Computed values

transition-state theory on r²SCAN+rVV10 predicts that the reaction C8H18O3P* + H2 → OctPO3H2 + H* at a full inhibitor layer of octylphosphonic acid (bound by OctPO3H2 + OH* → PC8H18O3* + H2O; 4.1 per nm²) on amorphous SiO<sub>2</sub> surface with an OH density of 4.1 nm⁻² (A = 1.45 nm², P = 10 Pa) (remark: this method missed its lab check on layers' densities and losses; one patch of a glass that a learned potential made; the reference surface relaxed to a lower form; the slab has a lower form) has a log10(k<sub>des</sub>/s⁻¹) of the gaseous product at 250 °C of 9.0 and a log10 of the reaction probability at 250 °C of -18.2.

transition-state theory on r²SCAN+rVV10 gives the reaction C8H10N* + H2 → PhNMe2 + H* at a full inhibitor layer of N,N-dimethylaniline (bound by PhNMe2 → C8H10N* + ½ H2; 2.2 per nm²) on pristine TiN(100) (A = 1.78 nm², P = 10 Pa) (remark: this method missed its lab check on layers' densities and losses) a log10(k<sub>des</sub>/s⁻¹) of the gaseous product at 250 °C of 5.2 and a log10 of the reaction probability at 250 °C of -9.3.

transition-state theory on r²SCAN+rVV10 gives the reaction MoO2Br* + H2 → MoHO2* + HBr on amorphous HfO2 with 6.7 OH per nm², carrying the product of O-H* + MoO2Br2 → O-MoO2Br* + HBr (1.19 nm² cell, gas at 10 Pa) (remark: not checked against measurements; one patch of a glass that a learned potential made) a log10(k<sub>des</sub>/s⁻¹) of the gaseous product at 250 °C of 11.3 and a log10 of the reaction probability at 250 °C of -14.2.